Simulation summary

Compound; System; Method; ⁶⁹Ga quadrupolar coupling constant C_Q [MHz]; Spin-up minus spin-down electron count in the atom's Voronoi cell [electrons]
gallium(III) nitride; Au at the Ga position (AuGa), charge -1, spin 1/2, about C3v symmetry, nucleus: Ga with 4 N at 1.88 to 1.96 Å, 3.21 Å from the atom with the most spin, mean of 6 alike; DD-PBE0 on HSE06 geometries; -17.2; -0.001